DFT results

tetragonal ordered Ta0.75Nb1.25Mo (space group I4/mmm) by LDA (VWN) (remark: doubtful: it includes the strain energy of another functional's geometry) → energy relative to the composition-weighted average of Ta2Mo and Nb2Mo in their P4/mmm forms 3.290 meV/atom